DFT results

* 3C-SiC (space group F-43m), vacancy of C next to interstitial H, 3C polytype, charge +3, nearly C3v symmetry, atom: the defect's H, with 2 Si as neighbours: RPBE at r2SCAN's lattice (remark: the H fills the vacancy) largest wavenumber from the one-atom partial Hessian (rest of the lattice frozen) 740 cm^-1
* β-Ga2O3 (space group C2/m), Be on Ga's site next to S on O's site, charge -1, at a 4-fold site of Ga and a 3-fold site of O, Cs symmetry, atom: the defect's Be, with 3 O and 1 S as neighbours: HSE06 at r2SCAN's lattice largest wavenumber from the one-atom partial Hessian (rest of the lattice frozen) 719 cm^-1